bare Cu(111) vs. AlN(0001) with every outermost Al atom capped, NH2:NH3 = 3:1, initial uptake of HfCl4 after the inhibitor pyridine (100 Pa; a full layer wherever it stays), precursor partial pressure 10 Pa by transition-state theory on rev-vdW-DF2//r²SCAN+rVV10 (no better than guessing on published processes) (remark: this method missed its lab check on sticking probabilities; first steps on ideal surfaces, not a film's selectivity; the limits are for a further step that takes 1 s or no time; this approach missed its lab check on selectivity; uptake on Cu(111) is rough) => minimum log10 ratio of the uptake rate on Cu(111) to that on AlN at 150 °C -8.0, minimum log10 ratio of the uptake rate on Cu(111) to that on AlN at 250 °C -8.6, minimum log10 ratio of the uptake rate on Cu(111) to that on AlN at 350 °C -8.9, maximum log10 ratio of uptake rates, Cu(111) over AlN, at 150 °C (upper bound) 0.8, maximum log10 ratio of uptake rates, Cu(111) over AlN, at 250 °C (upper bound) 1.6, maximum log10 ratio of uptake rates, Cu(111) over AlN, at 350 °C (upper bound) 2.1